crystal & case & functional & remark & C44 [GPa] & C55 [GPa] & C66 [GPa] \\
\hline
polar orthorhombic (Pca21) Hf0.75Zr0.25O2 with Ti on 3.12% of the cation sites & stress-free, one quasi-random Hf23Zr8TiO64 cell, single domain, axis 1 the long one and 3 along the polarization as counted from fluorite & DFT-PBEsol & not checked against measurements & 87 & 87 & 129 \\